At the r2SCAN level, a Ge atom occupying an As lattice site in AlAs (q = +1, 2 unpaired spins) (remark: rough, as its electronic state depends on the k-points) shows a nearest-neighbor Ge–Al distance of 2.44 Å and a Ge–Al distance (2nd to 4th nearest Al atoms) of 2.52 Å.